First-principles data

At the DFT-r2SCAN level, MgGeN2 (magnesium germanium nitride) (Cm) shows a Mg a-axis RMS displacement at 298 K of 0.072 Å, a Mg rms displacement from equilibrium along b, ⟨u_b²⟩^(1/2), at 298 K of 0.071 Å, a 298 K rms displacement ⟨u_c²⟩^(1/2) of magnesium atoms of 0.067 Å, a Ge a-axis RMS displacement at 298 K of 0.056 Å, a Ge rms displacement from equilibrium along b, ⟨u_b²⟩^(1/2), at 298 K of 0.057 Å and a 298 K rms displacement ⟨u_c²⟩^(1/2) of germanium atoms of 0.057 Å. According to r²SCAN+rVV10, InGaAsP (R3m) has a 298 K rms displacement ⟨u_c²⟩^(1/2) of phosphorus atoms of 0.095 Å and an rms thermal displacement of P atoms normal to the c axis at 298 K of 0.091 Å. At the r²SCAN+rVV10 level, CHN5O3 (Cc) shows a N a-axis RMS displacement at 298 K of 0.136 Å, a N rms displacement from equilibrium along b, ⟨u_b²⟩^(1/2), at 298 K of 0.137 Å, a 298 K rms displacement ⟨u_c²⟩^(1/2) of nitrogen atoms of 0.138 Å, an O a-axis RMS displacement at 298 K of 0.147 Å, an O rms displacement from equilibrium along b, ⟨u_b²⟩^(1/2), at 298 K of 0.166 Å and a 298 K rms displacement ⟨u_c²⟩^(1/2) of oxygen atoms of 0.171 Å. At the DFT-r2SCAN level, SrTiTeO6 (P312) shows a 298 K rms displacement ⟨u_c²⟩^(1/2) of strontium atoms of 0.076 Å, an rms thermal displacement of Sr atoms normal to the c axis at 298 K of 0.097 Å, a 298 K rms displacement ⟨u_c²⟩^(1/2) of titanium atoms of 0.101 Å, an rms thermal displacement of Ti atoms normal to the c axis at 298 K of 0.066 Å, a 298 K rms displacement ⟨u_c²⟩^(1/2) of tellurium atoms of 0.076 Å and an rms thermal displacement of Te atoms normal to the c axis at 298 K of 0.061 Å. At the DFT-r2SCAN level, Pb3Zn3WO6(PO4)2 (P321) shows a 298 K rms displacement ⟨u_c²⟩^(1/2) of lead atoms of 0.113 Å, an rms thermal displacement of Pb atoms normal to the c axis at 298 K of 0.121 Å, a 298 K rms displacement ⟨u_c²⟩^(1/2) of zinc atoms of 0.087 Å, an rms thermal displacement of Zn atoms normal to the c axis at 298 K of 0.097 Å, a 298 K rms displacement ⟨u_c²⟩^(1/2) of tungsten atoms of 0.080 Å and an rms thermal displacement of W atoms normal to the c axis at 298 K of 0.088 Å. At the r²SCAN+U level, YMn3(BO3)4 (R3) shows a 298 K rms displacement ⟨u_c²⟩^(1/2) of oxygen atoms of 0.099 Å and an rms thermal displacement of O atoms normal to the c axis at 298 K of 0.078 Å. According to DFT-r2SCAN, Cu2HgSiSe3S (Cm) has a Si a-axis RMS displacement at 298 K of 0.091 Å, a Si rms displacement from equilibrium along b, ⟨u_b²⟩^(1/2), at 298 K of 0.090 Å, a 298 K rms displacement ⟨u_c²⟩^(1/2) of silicon atoms of 0.090 Å, a Se a-axis RMS displacement at 298 K of 0.105 Å, a Se rms displacement from equilibrium along b, ⟨u_b²⟩^(1/2), at 298 K of 0.099 Å and a 298 K rms displacement ⟨u_c²⟩^(1/2) of selenium atoms of 0.106 Å. According to DFT-r2SCAN, Mg(IO3)2 (magnesium iodate) (P21) has a Mg a-axis RMS displacement at 298 K of 0.087 Å, a Mg rms displacement from equilibrium along b, ⟨u_b²⟩^(1/2), at 298 K of 0.113 Å, a 298 K rms displacement ⟨u_c²⟩^(1/2) of magnesium atoms of 0.086 Å, an I a-axis RMS displacement at 298 K of 0.086 Å, an I rms displacement from equilibrium along b, ⟨u_b²⟩^(1/2), at 298 K of 0.091 Å and a 298 K rms displacement ⟨u_c²⟩^(1/2) of iodine atoms of 0.085 Å. At the r²SCAN+rVV10 level, BaAgAuSnSe4 (C2) shows an Au a-axis RMS displacement at 298 K of 0.153 Å, an Au rms displacement from equilibrium along b, ⟨u_b²⟩^(1/2), at 298 K of 0.144 Å, a 298 K rms displacement ⟨u_c²⟩^(1/2) of gold atoms of 0.128 Å, a Sn a-axis RMS displacement at 298 K of 0.113 Å, a Sn rms displacement from equilibrium along b, ⟨u_b²⟩^(1/2), at 298 K of 0.124 Å and a 298 K rms displacement ⟨u_c²⟩^(1/2) of tin atoms of 0.107 Å. At the r²SCAN+U level, AgNi2TeO6 (P1) shows an Ag a-axis RMS displacement at 298 K of 0.073 Å, an Ag rms displacement from equilibrium along b, ⟨u_b²⟩^(1/2), at 298 K of 0.070 Å, a 298 K rms displacement ⟨u_c²⟩^(1/2) of silver atoms of 0.075 Å, a Ni a-axis RMS displacement at 298 K of 0.069 Å, a Ni rms displacement from equilibrium along b, ⟨u_b²⟩^(1/2), at 298 K of 0.070 Å and a 298 K rms displacement ⟨u_c²⟩^(1/2) of nickel atoms of 0.071 Å. At the DFT-r2SCAN level, Co3Ru (P-6m2) shows a 298 K rms displacement ⟨u_c²⟩^(1/2) of cobalt atoms of 0.067 Å, an rms thermal displacement of Co atoms normal to the c axis at 298 K of 0.073 Å, a 298 K rms displacement ⟨u_c²⟩^(1/2) of ruthenium atoms of 0.072 Å and an rms thermal displacement of Ru atoms normal to the c axis at 298 K of 0.048 Å. At the DFT-r2SCAN level, TeO3 (P6322) shows a 298 K rms displacement ⟨u_c²⟩^(1/2) of tellurium atoms of 0.045 Å, an rms thermal displacement of Te atoms normal to the c axis at 298 K of 0.049 Å, a 298 K rms displacement ⟨u_c²⟩^(1/2) of oxygen atoms of 0.073 Å and an rms thermal displacement of O atoms normal to the c axis at 298 K of 0.069 Å. At the DFT-r2SCAN level, KLiTiF6 (P312) shows a 298 K rms displacement ⟨u_c²⟩^(1/2) of potassium atoms of 0.122 Å, an rms thermal displacement of K atoms normal to the c axis at 298 K of 0.159 Å, a 298 K rms displacement ⟨u_c²⟩^(1/2) of lithium atoms of 0.182 Å, an rms thermal displacement of Li atoms normal to the c axis at 298 K of 0.137 Å, a 298 K rms displacement ⟨u_c²⟩^(1/2) of titanium atoms of 0.131 Å and an rms thermal displacement of Ti atoms normal to the c axis at 298 K of 0.110 Å. At the r²SCAN+U level, MnScInF6 (P312) shows a 298 K rms displacement ⟨u_c²⟩^(1/2) of fluorine atoms of 0.205 Å and an rms thermal displacement of F atoms normal to the c axis at 298 K of 0.178 Å. According to r²SCAN+rVV10, SrAg2SnSe2S2 (C2) has a Sn a-axis RMS displacement at 298 K of 0.107 Å, a Sn rms displacement from equilibrium along b, ⟨u_b²⟩^(1/2), at 298 K of 0.114 Å, a 298 K rms displacement ⟨u_c²⟩^(1/2) of tin atoms of 0.103 Å, a Se a-axis RMS displacement at 298 K of 0.120 Å, a Se rms displacement from equilibrium along b, ⟨u_b²⟩^(1/2), at 298 K of 0.120 Å and a 298 K rms displacement ⟨u_c²⟩^(1/2) of selenium atoms of 0.115 Å. At the r²SCAN+rVV10 level, Sr2GaAlSe5 (Cmc21) shows a Sr a-axis RMS displacement at 298 K of 0.090 Å, a Sr rms displacement from equilibrium along b, ⟨u_b²⟩^(1/2), at 298 K of 0.118 Å, a 298 K rms displacement ⟨u_c²⟩^(1/2) of strontium atoms of 0.118 Å, a Ga a-axis RMS displacement at 298 K of 0.093 Å, a Ga rms displacement from equilibrium along b, ⟨u_b²⟩^(1/2), at 298 K of 0.107 Å and a 298 K rms displacement ⟨u_c²⟩^(1/2) of gallium atoms of 0.097 Å. At the DFT-r2SCAN level, Cd5ZnO6 (C2/m) shows a Cd a-axis RMS displacement at 298 K of 0.077 Å, a Cd rms displacement from equilibrium along b, ⟨u_b²⟩^(1/2), at 298 K of 0.076 Å, a 298 K rms displacement ⟨u_c²⟩^(1/2) of cadmium atoms of 0.077 Å, a Zn a-axis RMS displacement at 298 K of 0.085 Å, a Zn rms displacement from equilibrium along b, ⟨u_b²⟩^(1/2), at 298 K of 0.095 Å and a 298 K rms displacement ⟨u_c²⟩^(1/2) of zinc atoms of 0.085 Å. According to DFT-r2SCAN, Ca2MnGaS5 (Cmc21) has a Ca a-axis RMS displacement at 298 K of 0.090 Å, a Ca rms displacement from equilibrium along b, ⟨u_b²⟩^(1/2), at 298 K of 0.124 Å, a 298 K rms displacement ⟨u_c²⟩^(1/2) of calcium atoms of 0.115 Å, a Mn a-axis RMS displacement at 298 K of 0.089 Å, a Mn rms displacement from equilibrium along b, ⟨u_b²⟩^(1/2), at 298 K of 0.107 Å and a 298 K rms displacement ⟨u_c²⟩^(1/2) of manganese atoms of 0.095 Å. According to r²SCAN+rVV10, Ag2Al2TeSe3 (C2) has a Te a-axis RMS displacement at 298 K of 0.150 Å, a Te rms displacement from equilibrium along b, ⟨u_b²⟩^(1/2), at 298 K of 0.118 Å, a 298 K rms displacement ⟨u_c²⟩^(1/2) of tellurium atoms of 0.124 Å, a Se a-axis RMS displacement at 298 K of 0.123 Å, a Se rms displacement from equilibrium along b, ⟨u_b²⟩^(1/2), at 298 K of 0.121 Å and a 298 K rms displacement ⟨u_c²⟩^(1/2) of selenium atoms of 0.120 Å. At the r²SCAN+rVV10 level, GeOSe (P21/c) shows a Se a-axis RMS displacement at 298 K of 0.136 Å, a Se rms displacement from equilibrium along b, ⟨u_b²⟩^(1/2), at 298 K of 0.196 Å and a 298 K rms displacement ⟨u_c²⟩^(1/2) of selenium atoms of 0.105 Å. According to r²SCAN+rVV10, InSnTe (R-3m) has a 298 K rms displacement ⟨u_c²⟩^(1/2) of indium atoms of 0.149 Å, a 298 K rms displacement ⟨u_c²⟩^(1/2) of tin atoms of 0.144 Å, an rms thermal displacement of Sn atoms normal to the c axis at 298 K of 0.147 Å and a 298 K rms displacement ⟨u_c²⟩^(1/2) of tellurium atoms of 0.147 Å. According to DFT-r2SCAN, BeGeAsP (Cc) has a Be a-axis RMS displacement at 298 K of 0.088 Å, a Be rms displacement from equilibrium along b, ⟨u_b²⟩^(1/2), at 298 K of 0.088 Å, a 298 K rms displacement ⟨u_c²⟩^(1/2) of beryllium atoms of 0.088 Å, a Ge a-axis RMS displacement at 298 K of 0.075 Å, a Ge rms displacement from equilibrium along b, ⟨u_b²⟩^(1/2), at 298 K of 0.075 Å and a 298 K rms displacement ⟨u_c²⟩^(1/2) of germanium atoms of 0.074 Å. At the DFT-r2SCAN level, NaPO3NH3 (monosodium phosphoramidate) (P63) shows a 298 K rms displacement ⟨u_c²⟩^(1/2) of nitrogen atoms of 0.098 Å, an rms thermal displacement of N atoms normal to the c axis at 298 K of 0.097 Å, a 298 K rms displacement ⟨u_c²⟩^(1/2) of hydrogen atoms of 0.149 Å and an rms thermal displacement of H atoms normal to the c axis at 298 K of 0.150 Å. According to DFT-r2SCAN, Li2VO2(PO4) (Pna21) has a P a-axis RMS displacement at 298 K of 0.078 Å, a P rms displacement from equilibrium along b, ⟨u_b²⟩^(1/2), at 298 K of 0.064 Å, a 298 K rms displacement ⟨u_c²⟩^(1/2) of phosphorus atoms of 0.070 Å, an O a-axis RMS displacement at 298 K of 0.096 Å, an O rms displacement from equilibrium along b, ⟨u_b²⟩^(1/2), at 298 K of 0.086 Å and a 298 K rms displacement ⟨u_c²⟩^(1/2) of oxygen atoms of 0.090 Å.